Calculated properties

crystal, case, functional, remark, result
amorphous InGaZnO4 (cooled at 3 K/ps), "O atom (bonded to 2 In, 1 Ga and 1 Zn; 3.43 Å from the defect) at an O vacancy holding two H (charge 0; as two H on metals; the missing O was bonded to 1 In, 1 Ga and 1 Zn; nearest metals Zn at 2.1 Å, In at 2.1 Å, Zn at 2.7 Å, Ga at 3.0 Å and Ga at 3.1 Å)", LAK on r2SCAN geometries, such values missed their lab check; a learned potential made the glass, quadrupole coupling C_Q of ¹⁷O 2.12 MHz
"In-Ga-Zn oxide (amorphous, 1:2:1 metal atomic ratio)", "O atom (bonded to 1 Ga and 2 Zn at 1.80 to 1.97 Å), defect-free, melt-quenched sample 2", HSE06 on r2SCAN geometries, "such values missed their lab check; a learned potential made the glass; the sign means little, as η is near 1", quadrupole coupling C_Q of ¹⁷O -4.30 MHz
amorphous Ga2O3, "O atom (bonded to 3 Ga at 1.91 to 1.95 Å), defect-free, quenched sample 2", r²SCAN, such values missed their lab check; a learned potential made the glass, quadrupole coupling C_Q of ¹⁷O 4.83 MHz; field-gradient asymmetry η 0.39
"In-Ga-Zn oxide (amorphous, 1:1:2 metal atomic ratio)", "O atom (neighbours Zn at 1.92 Å (which has 4 O), Zn at 1.97 Å (6 O), In at 2.12 Å (5 O), Ga at 2.17 Å (6 O); 2.95 Å from the defect) at an O vacancy (charge 0; the missing O was bonded to 1 In, 1 Ga and 2 Zn; nearest metals Zn at 1.8 Å, Ga at 2.1 Å, In at 2.5 Å, Zn at 2.6 Å and Zn at 2.9 Å)", HSE06 on r2SCAN geometries, such values missed their lab check; a learned potential made the glass, quadrupole coupling C_Q of ¹⁷O 2.95 MHz; field-gradient asymmetry η 0.31